Simulation summary

crystal  symmetry  method  remark  result
CsRb2LuI6  R3  hybrid DFT (HSE06)  doubtful  hole effective mass m_h* harmonically averaged over directions 5.836 m0
In3Al2P4Sb  No. 44  HLE16  -  hole effective mass m_h* harmonically averaged over directions 0.456 m0
K2LiAs  No. 160  optB88-vdW  doubtful: it relaxed to a cell whose proportions differ from the given one's by over 8%  hole effective mass m_h* harmonically averaged over directions 0.360 m0; modulus of rigidity (Hill average) 10.77 GPa; VRH Young's modulus 26.09 GPa; C11 44.20 GPa; C12 12.46 GPa
K2AlH5  P4/mmm  PBEsol+D3(BJ)  -  hole effective mass m_h* harmonically averaged over directions 0.758 m0
Zn2GeSiN4  No. 82  DFT (PBEsol)  doubtful  hole effective mass m_h* harmonically averaged over directions 0.679 m0
Na2SiTeO6  No. 146  DFT (PBEsol)  doubtful  hole effective mass m_h* harmonically averaged over directions 5.386 m0
GeSi11  P-4m2  DFT (PBEsol)  -  hole effective mass m_h* harmonically averaged over directions 0.210 m0; modulus of rigidity (Hill average) 60.95 GPa; VRH Young's modulus 149.7 GPa; C11 181.0 GPa; C12 33.77 GPa
SrPdCl6  No. 166  DFT (r2SCAN)  -  hole effective mass m_h* harmonically averaged over directions 2.150 m0
LiYPtSi  No. 216  r2SCAN-L  -  hole effective mass m_h* harmonically averaged over directions 0.255 m0
Ca2InPN4  No. 31  DFT (PBEsol)  -  hole effective mass m_h* harmonically averaged over directions 2.134 m0
Al5As3Sb2  No. 44  DFT (PBEsol)  -  hole effective mass m_h* harmonically averaged over directions 0.309 m0; modulus of rigidity (Hill average) 34.60 GPa; VRH Young's modulus 87.82 GPa; ν_H 0.269; H_V (empirical estimate) 5.225 GPa
Cs4Zn2SnSi  No. 38  DFT (r2SCAN)  -  hole effective mass m_h* harmonically averaged over directions 0.733 m0; maximum zone-centre vibrational frequency of the computational cell 335.6 cm-1; alloy formation enthalpy from the Cmcm parent compounds Cs2ZnSi and Cs2ZnSn -2.898 meV/atom
InBN2  No. 115  optB88-vdW  -  hole effective mass m_h* harmonically averaged over directions 0.291 m0
BiTeS2  No. 5  optB86b-vdW  -  hole effective mass m_h* harmonically averaged over directions 0.534 m0
Ga2Al4AsSb5  P3m1  mBEEF  -  hole effective mass m_h* harmonically averaged over directions 0.146 m0
NaPtPO4  No. 140  EV93  doubtful  hole effective mass m_h* harmonically averaged over directions 4.928 m0
YCuS2  No. 10  r2SCAN+D3(BJ)  -  hole effective mass m_h* harmonically averaged over directions 0.564 m0
HfZrTiS6  P312  r2SCAN+D3(BJ)  -  hole effective mass m_h* harmonically averaged over directions 0.686 m0
CaB2O4  No. 66  DFT (PBEsol)  doubtful  hole effective mass m_h* harmonically averaged over directions 1.361 m0
SrCu2GeS2Se2  No. 5  DFT (PBEsol)  -  hole effective mass m_h* harmonically averaged over directions 1.448 m0
SnSi9  No. 44  DFT (r2SCAN)  -  hole effective mass m_h* harmonically averaged over directions 0.269 m0; modulus of rigidity (Hill average) 62.63 GPa; VRH Young's modulus 152.3 GPa; ν_H 0.216; H_V (empirical estimate) 9.456 GPa
MgTl2SeSTe2  No. 1  DFT (LDA)  -  hole effective mass m_h* harmonically averaged over directions 0.118 m0
InAl2Se3  No. 12  DFT (LDA)  -  hole effective mass m_h* harmonically averaged over directions 0.805 m0
Pb4ZnS4Se  No. 160  DFT (r2SCAN)  -  hole effective mass m_h* harmonically averaged over directions 0.781 m0
TlFeB2O6  No. 148  DFT (PBEsol)  not the ground state  hole effective mass m_h* harmonically averaged over directions 1.924 m0; modulus of rigidity (Hill average) 62.95 GPa; VRH Young's modulus 166.3 GPa; C11 300.3 GPa; C12 136.8 GPa; C13 105.5 GPa
rock-salt CsF  Fm-3m  DFT (PBEsol)  -  hole effective mass m_h* harmonically averaged over directions 1.802 m0
MgGeN2  R3m  MGGAC  doubtful  hole effective mass m_h* harmonically averaged over directions 0.683 m0
In2Al5Sb7  R3m  DFT (r2SCAN)  -  hole effective mass m_h* harmonically averaged over directions 0.173 m0
Ba2MgF6  P-3m1  WC  -  hole effective mass m_h* harmonically averaged over directions 1.620 m0
YAgSe2  No. 113  DFT (LDA)  -  hole effective mass m_h* harmonically averaged over directions 0.481 m0
BeInAlSe2S2  No. 5  hybrid DFT (HSE06)  -  hole effective mass m_h* harmonically averaged over directions 0.588 m0; alloy formation enthalpy from the I-4 parent compounds BeInAlSe4 and BeInAlS4 4.757 meV/atom
Li2Ga2S3Se  No. 5  DFT (r2SCAN)  -  hole effective mass m_h* harmonically averaged over directions 0.607 m0